First-principles data

- ilmenite-type LiAsO3 (R-3): HSE06@PBE calculated widest gap in the density of states around EF 5.793 eV, calculated electronic gap between occupied and empty levels 5.793 eV
- PbGe3Te4 (#8): PBEsol calculated electronic band gap 0.49 eV
- Hg3SeTe2 (P3m1), neutral Hg-on-Te antisite (site 2 of 2), 24-atom cell: LDA calculated electronic gap between occupied and empty levels 0.021 eV
- ordered LiCl0.75Br0.25 (#12), neutral Br self-interstitial, biaxially strained by +3% in the (001) plane ({311} in cubic notation), cell of 32 atoms: HSE06 calculated widest gap in the density of states around EF 4.312 eV, calculated electronic gap between occupied and empty levels 1.863 eV, net magnetic moment of the simulation cell (spin only) 1 Bohr magnetons, largest local magnetic moment (spin contribution) 0.402 Bohr magnetons